Calculated properties

BN in F-43m, substitutional Si impurity at the B site (Si$_{B}$), charge 0, spin 1/2, about C3v symmetry, nucleus: N with 3 B at 1.58 Å and 1 Si at 1.69 Å, 1.69 Å from the atom with the most spin by HSE06 hybrid DFT (remark: this charge is never the stable one; the cell is far too small for this state) → principal ¹⁴N hyperfine value (smallest in size) 24.9 MHz, principal ¹⁴N hyperfine value (middle in size) 24.9 MHz, principal ¹⁴N hyperfine value (largest in size) 25.1 MHz, core-polarization part of the isotropic ¹⁴N hyperfine coupling 0.63 MHz
Hf$_{0.5}$Zr$_{0.5}$O$_2$ on Si(001) with an interfacial SiO$_2$ layer, interstitial H (charge -1; 1.6 Å into the amorphous Hf0.5Zr0.5O2 from the SiO2/Hf0.5Zr0.5O2 interface nearest the channel's lower face; nearest its centre are H at 0.0 Å, Hf at 1.8 Å and O at 2.4 Å) in a stack by PBEsol on HSE06 geometries (remark: atoms' shifts narrowly missed their lab check; one small model of the interface; includes a wider rearrangement of the stack) → initial-state Hf 4f binding-energy shift caused by the defect (one atom 1.8 Å from the defect's centre) -0.49 eV, initial-state O 1s binding-energy shift caused by the defect (one atom 2.4 Å from the defect's centre, the lower in value of 2 sorts there) -0.15 eV, initial-state O 1s binding-energy shift caused by the defect (one atom 2.4 Å from the defect's centre, the higher in value of 2 sorts there) -0.01 eV, initial-state Si 2p binding-energy shift caused by the defect (one atom 2.5 Å from the defect's centre) -0.09 eV, initial-state O 1s binding-energy shift caused by the defect (one atom 2.5 Å from the defect's centre, the lower in value of 2 sorts there) -0.69 eV, initial-state O 1s binding-energy shift caused by the defect (one atom 2.5 Å from the defect's centre, the higher in value of 2 sorts there) -0.18 eV
wurtzite Al$_{0.67}$Sc$_{0.33}$N(0001) thin-film capacitor with its top and bottom Pt(111) electrodes shorted together, 8 cation planes thick, ordered alloy with zigzag chains of the rarer cation, fcc Pt strained to fit the film, abrupt single-domain model, polarized from bottom to top, with one added N atom in the layer of cation plane 6 from the bottom, one per 55 Å², neutral cell by spin-polarized r2SCAN+rVV10 on geometries relaxed without spin (remark: not checked against measurements) → formation energy of the added N (relative to N2 at 0 K, uncorrected) 2.94 eV
C$_2$H$_6$(ads) → C$_2$H$_5$(ads) + H(ads) on C54-TiSi$_2$(131) (Si/Ti termination, a < b < c) by r2SCAN+rVV10//rev-vdW-DF2 (remark: not checked against measurements) → reaction energy (each species adsorbed separately) 0.26 eV
amorphous mixed oxide of indium, gallium and zinc in the atomic proportions 2:1:1, O atom (bonded to 1 In, 2 Ga and 1 Zn at 1.86 to 2.14 Å), sample 8, generated by quenching, no defect introduced by r2SCAN with semicore states (remark: such values missed their lab check; a learned potential made the glass) → quadrupole coupling C_Q of ¹⁷O 2.65 MHz
gaseous AsH2(tBu), name: (tert-butyl)arsine by binary-encounter-Bethe (BEB) theory on G0W0 levels//ωB97X-D3(BJ) (remark: this method missed its lab check) → peak total electron-impact ionization cross section 16.8 Å²
interstitial H atom near the interface of Al$_{0.5}$Ga$_{0.5}$N strained in-plane to GaN(0001), defect 2.7 Å deep in GaN from interface 1, gallium face (0001) in contact with Al$_{0.5}$Ga$_{0.5}$N, attached to 1 N when its charge is +1 and 3 Ga when it is -1 by HSE06 hybrid DFT (remark: one site in one model; a metastable level; its depth differs with its charge; this method missed its lab check) → transition level above valence band of GaN (0/-1) 1.99 eV, transition level below conduction band of GaN (0/-1) 1.22 eV, transition level above valence band of Al0.5Ga0.5N (0/-1) 2.40 eV, transition level below conduction band of Al0.5Ga0.5N (0/-1) 1.75 eV
Si-I, Si self-interstitial neighboring a substitutional Bi atom (Si$_{i}$–Bi$_{Si}$), M$_{tot}$ = 1 μ_B at q = +2, M$_{tot}$ = 0 μ_B at q = +1, metastable state at q = +1 by DD-r2SCAN (remark: one charge is never the lowest (negative U); it has rearranged away from the named sites; the pair isn't bound at some charges; such values missed their lab check) → vertical emission energy if radiative (electron capture at charge +2) 0.55 eV, vertical photoionization energy (electron release from charge +1) 1.03 eV, vertical emission energy if radiative (hole capture at charge +1) 0.12 eV, vertical photoionization energy (hole release from charge +2) 0.60 eV
Nb in Im-3m, Rh dissolved by RPBE on r2SCAN geometries (remark: the same calculation in r2SCAN missed its lab check on differences between solutes) → equilibrium activation energy of diffusion by vacancies, from its most stable site 3.84 eV
C in Fd-3m, C self-interstitial neighboring a substitutional Be atom (C$_{i}$–Be$_{C}$), charge -1, spin 1/2, about C1 symmetry, nucleus: C with 4 C at 1.44 to 1.57 Å, 2.26 Å from the atom with the most spin by r2SCAN on HSE06 geometries (remark: this charge is never the stable one; in a test radical the isotropic part was over 25% off the all-electron value) → isotropic ¹³C hyperfine coupling a 73.5 MHz, axial ¹³C hyperfine coupling b (A∥ = a + 2b) 5.77 MHz
clean Ru(0001) surface, band of the umbrella of CH3 bonded to Al (one mode per cell) at the reacting site after the step AlMe2(OiPr) → AlMe(OiPr)* + Me*, cell covering 1.0 square nanometres by rev-vdW-DF2 (remark: not checked against measurements; the product may have lower forms) → infrared intensity (per cell, field normal to the surface) 3.1 km/mol
InMe3 adsorbed on fluorinated bixbyite Y2O3(111), with 9.3 F per nm², not dissociated, surface concentration 0.52E14 cm-2 by rev-vdW-DF2//r2SCAN+rVV10 (remark: not checked against measurements; one of several forms of this termination) → adsorption energy (negative if bound) -1.06 eV
aminated monoclinic HfO2(001), with 3.8 bridging NH2 and 3.8 bridging OH per nm², surface Hf atom (bonded to 5 O and N, and to F of the adsorbate; 1.3 Å below the adsorbate-free surface's top heavy atom) beside reacted NF3 (split into F2N (on N) and F (on Hf)), coverage 0.95 per nm² by HSE06 ΔSCF on r2SCAN+rVV10 geometries (remark: its lab check passed, but had no case like this; the surface is metastable, as it has a lower form; other products may be lower; less sure for a transition metal in a compound) → core-level Hf 4f7/2 binding-energy shift (relative to the substrate's own line) 0.13 eV
clean Cu(111) surface, Ta atom (in Cl4Ta; bonded to 4 Cl, and to 4 Cu of the surface) of the adsorbed product of the step TaCl5 → TaCl4* + Cl*, at a coverage of 1.14/nm² by r2SCAN ΔSCF on r2SCAN+rVV10 geometries (remark: not checked against measurements; the product may have lower forms; less sure for a transition metal in a compound) → core-level Ta 4f7/2 binding-energy shift (relative to Ta bonded to 5 Cl in gaseous TaCl5, after adding the adsorbate-free surface's work function) -4.60 eV, initial-state part of the Ta 4f7/2 shift (relative to Ta bonded to 5 Cl in gaseous TaCl5, after adding the adsorbate-free surface's work function) -1.34 eV, final-state (screening) part of the Ta 4f7/2 shift (relative to Ta bonded to 5 Cl in gaseous TaCl5, after adding the adsorbate-free surface's work function) -3.26 eV
an extra F atom in amorphous Ta50C25N25, mean over cells, without zero-point energy by PBEsol on rescaled r2SCAN geometries (remark: not checked against measurements; a site's energy may be too low, if the glass itself settled; a most stable site has a host atom moved to another place, and a lower one may have been missed; an unconverged hop may be higher; the glass itself settled at a site, which makes this unsure; for H in metallic glasses such barriers are mostly above the measured ones; a learned potential made the glass) → activation energy of diffusion 2.83 eV
saddle point for the gas-phase Zn(C$_2$H$_5$)$_2$ + O → Zn(C$_2$H$_4$)(C$_2$H$_5$) + OH abstraction reaction, triplet PES by ωB97X-D3(BJ) → C-H distance (breaking bond) 1.36 Å, C-H Mayer bond order (breaking bond) 0.51, O-H distance (forming bond) 1.16 Å, O-H Mayer bond order (forming bond) 0.51
monoclinic ZrO2 in P21/c, Ga on Zr's site next to La on Zr's site, charge -2, atom: O with 3 Zr at 2.03 to 2.13 Å, 2.9 Å from the defect by PBEsol ΔSCF on r2SCAN geometries (remark: such values missed their lab check) → core-level O 1s binding-energy shift (relative to the same site in the perfect crystal) -1.02 eV, core-level O 1s binding-energy shift (relative to the mean over O's sites in the perfect crystal) -0.80 eV
alpha-Al$_2$O$_3$ in R-3c, Ni in an interstitial position (Ni$_{i}$), charge +3, spin 1/2, about Ci symmetry, nucleus: O with 1 Ni at 1.85 Å and 4 Al at 1.91 to 2.17 Å, 1.85 Å from the atom with the most spin, mean of 2 alike by HSE06 hybrid DFT → isotropic ¹⁷O hyperfine coupling a -10.8 MHz, axial ¹⁷O hyperfine coupling b (A∥ = a + 2b) -0.99 MHz, quadrupole coupling eQVzz/h of ¹⁷O -4.69 MHz, field-gradient asymmetry η 0.58, net spin on the atom (in its Voronoi cell) -0.005 electrons, net s spin on the atom (in its PAW sphere) 0.001 electrons
Hf(NH)F₂* → HfF₂* + NH* on Hf/N-terminated HfN(100) by harmonic transition-state theory on RPBE//rev-vdW-DF2 → log10 of the forward rate constant in s⁻¹ (200 °C) -11.0, log10 of the forward rate constant in s⁻¹ (300 °C) -6.9, log10 of the forward rate constant in s⁻¹ (400 °C) -3.9, log10 of the backward rate constant in s⁻¹ (300 °C, per site at unit coverages) 6.2
gas-phase reaction MoH2Cp2 + Si(CH3)(OSiH3)3 → MoH2(CH3)Cp + Si(OSiH3)3(cyclo[CHCHCHCHCH]), second reactant: a molecular model of a methyl; surface modeled: a low-k organosilicate by ωB97X-D3(BJ) → transition-state entropy at 298 K and 1 bar (relative to the separated reactants, singlet path, step 2 of 2) -225.1 J/(mol K), zero-point contribution to the transition-state enthalpy (relative to the separated reactants, singlet path, step 2 of 2) 8.2 kJ/mol
a single B adatom on bare NiSi(010), in the setting Pnma, whose b is the shortest axis by transition-state theory on r2SCAN+rVV10 (remark: this method missed its lab check on barriers; a lower route may have been missed; it lies within the top layers, so is no ordinary adatom; probably depends on the cell's size; the thin slab distorts; the surface is metastable, as it has a lower form) → rate per path of hopping in the easiest direction (25 °C) 0.0039 s⁻¹, rate per path of hopping in the easiest direction (100 °C) 5.0 s⁻¹, rate per path of hopping in the easiest direction (250 °C) 17000 s⁻¹, rate per path of hopping in the easiest direction (400 °C) 1.6e+06 s⁻¹
V_O in a-Ga-Zn-O (Ga:Zn = 1:1), 162-atom supercell, sample 5, E$_F$ at the CBM, referenced to ½O$_2$ by HSE06 (relaxed in HSE06) (remark: a learned potential made the glass; not checked against measurements) → formation energy at the most stable site (charge +2) 3.35 eV
ferroelectric LiTaO3 in R3c, interstitial Pt by r2SCAN meta-GGA (remark: the spin is unsure; a lower state may be missing) → unpaired electrons (charge 0) 0.0, unpaired electrons (charge -2) 0.0
As dangling bond backed by one each of As, Ga and In, with a NH$_2$ group added, near the interface of Al$_2$O$_3$ on As-terminated In$_{0.5}$Ga$_{0.5}$As(001), 0.9 Å into the In$_{0.5}$Ga$_{0.5}$As from its upper (001) interface with Al$_2$O$_3$, arsenic-terminated (interface 1) by HSE06 hybrid DFT (remark: one site in one model; the passivant also bonds to other atoms; its depth differs with its charge) → net spin moment (charge state 0) 0.00 μB